Compound; Case; Theory; d_min(O_ads-Ni_surf) [angstrom]
Ni(111) with adsorbed H2O and no other surface species or termination layer; undissociated, 1.20 molecules/nm²; rev-vdW-DF2; 2.13